Formula  Symmetry  Theory  Remark  Energy of mixing from InGaSeTe and InGaSTe in the Cm structure [meV/atom]
In3Ga3Se2STe3  P1  r²SCAN  doubtful: it includes the strain energy of another functional's geometry  -0.013